Computed values

r²SCAN+rVV10 gives F6GaRb3 (Fm-3m, No. 225) a shear modulus of 12 GPa and a Young's modulus of 32 GPa. DFT (r2SCAN) predicts that Bi2HgO5 (Pbca, No. 61) has a shear modulus of 28 GPa and a Young's modulus of 74 GPa.